DFT results

| formula | case | functional | remark | result |
|---|---|---|---|---|
| the reaction C2H2* → CHC* + H* on Ru(10-11) | - | harmonic transition-state theory on optB88-vdW//rev-vdW-DF2 | the same calculation in rev-vdW-DF2 missed its lab check on barriers | log10 of the rate constant of the forward reaction in s⁻¹ at 200 °C 8.3; log10 of the rate constant of the forward reaction in s⁻¹ at 300 °C 9.2; log10 of the rate constant of the forward reaction in s⁻¹ at 400 °C 9.8; log10 of the backward rate constant in site⁻¹ s⁻¹ at 300 °C and unit coverages 6.3; log10 of the reactive sticking coefficient at 300 °C 0.0 |
| Langmuir–Hinshelwood reaction between Al(N(CH3)2)3* and RhCl(PF3)2* yielding Al(N(CH3)2)3Cl* and Rh(PF3)2* on the Al/Rh-terminated RhAl(110) slab | - | harmonic transition-state theory on optB88-vdW//rev-vdW-DF2 | the same calculation in rev-vdW-DF2 missed its lab check on barriers; the saddle is only one stage's, and another may be higher; a much lower path may exist; DFT didn't follow the whole path | log10 of the forward rate constant in site⁻¹ s⁻¹ at 200 °C and unit coverages -12.6; log10 of the forward rate constant in site⁻¹ s⁻¹ at 300 °C and unit coverages -8.4; log10 of the forward rate constant in site⁻¹ s⁻¹ at 400 °C and unit coverages -5.4; log10 of the backward rate constant in site⁻¹ s⁻¹ at 300 °C and unit coverages -11.7 |
| ligand loss from Rh(acac)(CH3C(O)CHC(CH2)O)* to give Rh(acac)* and CH3C(O)CHC(CH2)O* on Rh(211) | acac: acetylacetonate | harmonic transition-state theory on rev-vdW-DF2 | this method missed its lab check on barriers | log10 of the rate constant of the forward reaction in s⁻¹ at 200 °C 2.5; log10 of the rate constant of the forward reaction in s⁻¹ at 300 °C 4.2; log10 of the rate constant of the forward reaction in s⁻¹ at 400 °C 5.4; log10 of the backward rate constant in site⁻¹ s⁻¹ at 300 °C and unit coverages 2.9 |
| splitting of chemisorbed TiI4 into adsorbed TiI3 and an iodine adatom on Si-terminated C54-type TiSi2(111) | - | harmonic transition-state theory on rev-vdW-DF2 | this method missed its lab check on barriers; the saddle has no imaginary mode on a rigid slab; the saddle is mainly another motion than the bond's breaking | log10 of the rate constant of the forward reaction in s⁻¹ at 200 °C 11.9; log10 of the rate constant of the forward reaction in s⁻¹ at 300 °C 12.0; log10 of the rate constant of the forward reaction in s⁻¹ at 400 °C 12.0; log10 of the backward rate constant in site⁻¹ s⁻¹ at 300 °C and unit coverages 5.5; log10 of the reactive sticking coefficient at 300 °C 0.0 |
| *SiBr3N(CH3)2 → *SiBr2N(CH3)2 + *Br on t-WSi2(112) (tetragonal phase, Si-terminated) | - | harmonic transition-state theory on RPBE//rev-vdW-DF2 | the reactant is unbound in this method, so this means little | log10 of the rate constant of the forward reaction in s⁻¹ at 200 °C 6.2; log10 of the rate constant of the forward reaction in s⁻¹ at 300 °C 7.3; log10 of the rate constant of the forward reaction in s⁻¹ at 400 °C 8.2 |
| loss of one F atom from adsorbed CCF3 to the Ir(111) surface, leaving CCF2* and F* | - | harmonic transition-state theory on rev-vdW-DF2 | this method missed its lab check on barriers | log10 of the rate constant of the forward reaction in s⁻¹ at 200 °C 1.0; log10 of the rate constant of the forward reaction in s⁻¹ at 300 °C 3.1; log10 of the rate constant of the forward reaction in s⁻¹ at 400 °C 4.5; log10 of the backward rate constant in site⁻¹ s⁻¹ at 300 °C and unit coverages 6.8 |
| NH3* + O* → NH2* + OH* on Mo(110) (8.0 O/nm² precoverage) | supercell area of 1.12 nm² | harmonic transition-state theory on rev-vdW-DF2 | this method missed its lab check on clean surfaces' barriers | log10 of the forward rate constant in site⁻¹ s⁻¹ at 200 °C and unit coverages 2.9; log10 of the forward rate constant in site⁻¹ s⁻¹ at 300 °C and unit coverages 4.6; log10 of the forward rate constant in site⁻¹ s⁻¹ at 400 °C and unit coverages 5.8; log10 of the backward rate constant in site⁻¹ s⁻¹ at 300 °C and unit coverages 7.3 |
| breakup of the adsorbed acetylacetonate complex Al(CH3CH(CH2)CH3)(acac) into the adsorbates Al(acac) and CH3CH(CH2)CH3 on aluminum/cobalt-terminated CoAl(110) | acac: acetylacetonate | harmonic transition-state theory on RPBE//rev-vdW-DF2 | the program warned about an electronic state; an earlier saddle may be higher | log10 of the rate constant of the forward reaction in s⁻¹ at 200 °C 13.0; log10 of the rate constant of the forward reaction in s⁻¹ at 300 °C 13.1; log10 of the rate constant of the forward reaction in s⁻¹ at 400 °C 13.1 |